{"compound": "Pb2ZrTiO6", "space_group": "Cm", "method": "DFT-PBEsol", "harmonic mean of the directional hole effective masses [m0]": 0.558}
{"compound": "ZnO", "space_group": "P42/mnm", "method": "revPBE+D3(BJ)", "remark": "doubtful", "average ε_∞": 4.742, "long-wavelength index of refraction (isotropic average)": 2.178, "experiment": "ZnO (P63mc): electronic permittivity = 3.73, refractive index = 2.029 (at 589 nm)"}